First-principles data

| Formula | Symmetry | Case | Method | Remark | Enthalpy of formation [eV/atom] |
|---|---|---|---|---|---|
| HfZrNb4Mo2B8 | P2/m | - | GGA-PBEsol | - | -0.53 |
| Al2InGaTe2Se2 | Pm | - | rev-vdW-DF2 | - | -0.45 |
| orthorhombic MgHgZn$_6$S$_4$Se$_4$ | Fmm2, #42 | - | GGA-PBEsol | - | -0.74 |
| orthorhombic NbRhAs$_2$ | Pnma, #62 | - | DFT-LDA | doubtful: it includes the strain energy of another functional's geometry | -0.64 |
| Pd4Te | P-421c | - | GGA-PBEsol | - | -0.18 |
| tetragonal Rb$_2$CrCl$_4$ | I4/mmm, #139 | - | SevenNet-0 (machine-learned potential) | - | -1.66 |
| orthorhombic ordered Ba$_{0.375}$Sr$_{0.625}$S | Amm2, #38 | - | GGA-PBEsol | - | -2.07 |
| CaAg2Ga | Pnma | - | MACE-MPA-0 (machine-learned potential) | - | -0.33 |
| monoclinic Ba$_3$CaZn$_4$Sn$_4$ | C2/m, #12 | - | optB88-vdW | doubtful: it includes the strain energy of another functional's geometry | -0.56 |
| monoclinic AgAlSTe | Cc, #9 | - | GGA-PBEsol | - | -0.50 |
| tetragonal Ca$_2$FeO$_3$Br | P4/nmm, #129 | nanosheet, 1 layer | r²SCAN+D3(BJ) | not the ground state | -2.54 |
| tetragonal Mn$_4$Ir$_2$Co$_4$NiPdGa$_4$ | I$\bar{4}$2m, #121 | - | MACE-MPA-0 (machine-learned potential) | - | -0.30 |
| LaIr4Ge6 | I-42m | - | PET-OMat-S (machine-learned potential) | - | -0.49 |
| monoclinic HfZrSeSTe$_2$ | C2/m, #12 | - | rev-vdW-DF2 | - | -1.16 |
| rhombohedral Cs$_2$K$_2$CdAsP | R3m, #160 | - | GGA-PBEsol | - | -0.36 |
| tetragonal ordered Mg$_{0.5}$Zn$_{0.5}$Te | I$\bar{4}$2d, #122 | - | PET-OMat-S (machine-learned potential) | - | -0.67 |
| VSn2 | P6222 | - | PET-OMat-S (machine-learned potential) | - | 0.17 |
| rhombohedral Ba$_3$W$_2$O$_9$ | R$\bar{3}$c, #167 | - | DFT-LDA | doubtful: it includes the strain energy of another functional's geometry | -3.04 |
| monoclinic Mg$_2$Cd$_2$HgS$_5$ | Cm, #8 | - | GGA-PBEsol | - | -0.86 |
| tetragonal Lu$_3$ScNb$_4$Si$_4$ | I4mm, #107 | - | r²SCAN-L | doubtful: it includes the strain energy of another functional's geometry | -0.63 |
| monoclinic Fe$_2$As$_2$SbP | C2/m, #12 | - | MS0 | - | -0.25 |
| hexagonal IrB$_3$ | P$\bar{6}$m2, #187 | - | r2SCAN meta-GGA | - | 0.00 |
| Mg5Ni | P4/mmm | - | PET-OMat-S (machine-learned potential) | - | -0.05 |
| hexagonal FrLuS$_2$ | P6$_3$/mmc, #194 | - | GGA-PBEsol | - | -1.80 |